Al2Sc [Fd-3m], at stoichiometry by RPBE + transition-state theory with r2SCAN vibrations (remark: the same calculation in r2SCAN missed its lab check on diffusion in compounds; a lower path may exist) => activation energy for net-transport (not tracer) diffusion of Sc at 300 °C 2.66 eV, log₁₀(D / cm² s⁻¹) for net Sc transport at 100 °C (non-tracer) -37.2, log₁₀(D / cm² s⁻¹) for net Sc transport at 300 °C (non-tracer) -24.6, log₁₀(D / cm² s⁻¹) for net Sc transport at 400 °C (non-tracer) -21.2
Al3Sc [Pm-3m], Sc-rich by 0.2 at.% by RPBE + transition-state theory with r2SCAN vibrations (remark: the same calculation in r2SCAN missed its lab check on diffusion in compounds; a lower path may exist) => activation energy for net-transport (not tracer) diffusion of Sc at 300 °C 1.68 eV, log₁₀(D / cm² s⁻¹) for net Sc transport at 100 °C (non-tracer) -27.1, log₁₀(D / cm² s⁻¹) for net Sc transport at 300 °C (non-tracer) -19.1, log₁₀(D / cm² s⁻¹) for net Sc transport at 400 °C (non-tracer) -16.9
ScSi [Cmcm], Si-rich by 0.2 at.% by PBEsol + transition-state theory with r2SCAN vibrations (remark: the same calculation in r2SCAN missed its lab check on diffusion in compounds; a lower path may exist) => local Arrhenius slope at 300 °C, as an activation energy, of the net-transport (not tracer) diffusivity of Sc in the b direction 2.74 eV, log10 of the mass-transport (non-tracer) diffusion coefficient of Sc along the b axis in cm²/s at 100 °C -41.5, log10 of the mass-transport (non-tracer) diffusion coefficient of Sc along the b axis in cm²/s at 300 °C -28.6, log10 of the mass-transport (non-tracer) diffusion coefficient of Sc along the b axis in cm²/s at 400 °C -25.0